Calculated properties

crystal & space group & method & energy of mixing from NaAgC2 and NaAuC2 in the P4/mmm structure [meV/atom] \\
\hline
Na3Ag2AuC6 & C2/m & optB86b-vdW & -1.945 \\